Calculated properties

Formula & Symmetry & System & measured & Method & Remark & Bulk modulus [GPa] \\
\hline
monoclinic FeCo$_{2}$NiB$_{4}$ & Pm, no. 6 & - & - & MACE-MPA-0 (machine-learned potential) & - & 264 \\
rhombohedral Li$_{2}$ZrWO$_{6}$ & R3, no. 146 & - & - & MACE-MPA-0 (machine-learned potential) & - & 111 \\
cubic LiPdGa$_{2}$ & Fm-3m, no. 225 & under 5 GPa pressure & - & PBEsol & - & 124 \\
monoclinic Cd$_{2}$HgZn$_{2}$S$_{5}$ & Cm, no. 8 & - & - & Stillinger-Weber (force field) & - & 73 \\
cubic HfO2 & Fm-3m & - & HfO2 (PbCl2 type, Pnma): bulk modulus 340 GPa & PET-OMat-S (machine-learned potential) & - & 247 \\
Sn5C3 & P-43m & - & - & MACE-MPA-0 (machine-learned potential) & - & 103 \\
orthorhombic Pb$_{3}$SnTe$_{4}$ & Cmmm, no. 65 & - & - & PBEsol & - & 45 \\
Ga3PAs2 & P3m1 & - & - & PBE & - & 67 \\
SiGe & P3m1 & - & - & GFN1-xTB (tight binding) & - & 77 \\
tetragonal MgMnSe$_{2}$ & P-4m2, no. 115 & - & - & SevenNet-0+D3(BJ) (machine-learned potential) & - & 46 \\
hexagonal W$_{2}$MoN$_{3}$ & P-6m2, no. 187 & - & - & r²SCAN & - & 373 \\
rhombohedral Gd$_{2}$SeP & R-3m, no. 166 & - & - & SevenNet-l3i5 (machine-learned potential) & - & 69 \\
cubic Li$_{3}$Bi & - & - & - & PBEsol & - & 30 \\
tetragonal MgFeTe$_{2}$ & P-4m2, no. 115 & - & - & MACE-MPA-0 (machine-learned potential) & not the ground state & 42 \\
monoclinic Lu$_{4}$HfO$_{4}$Se$_{4}$ & C2/m, no. 12 & - & - & MACE-MPA-0 (machine-learned potential) & - & 78 \\
monoclinic Pb$_{4}$S$_{3}$Se & P2/c, no. 13 & - & - & SevenNet-l3i5 (machine-learned potential) & - & 51 \\